Simulation summary

Calculations on ZnAlSbSe [R3m] with Hartree-Fock yield a volume of 27.8 Å³/atom.